Simulation summary

Task: estimate the DFT-HSE06 result for interstitial H near the interfaces of HfO<sub>2</sub> on an interfacial SiO<sub>2</sub> layer on Si(001) (2.8 Å into the amorphous SiO2 from interface 3, the second interface of SiO2 with HfO2, bonded to 1 O at charge +1, bonded to 1 Si at charge -1) (remark: one site in one model; its depth differs with its charge; this method missed its lab check).
Answer: ε(+1/-1) − E<sub>VBM</sub>, Si 0.83 eV, E<sub>c</sub> − E(+1/-1), Si 0.30 eV, ε(+1/-1) − E<sub>VBM</sub>, a-HfO<sub>2</sub> 4.05 eV, E<sub>CBM</sub>(a-HfO<sub>2</sub>) − ε(+1/-1) 1.51 eV, ε(+1/-1) − E<sub>VBM</sub>, a-SiO<sub>2</sub> 4.65 eV and E<sub>CBM</sub>(a-SiO<sub>2</sub>) − ε(+1/-1) 2.83 eV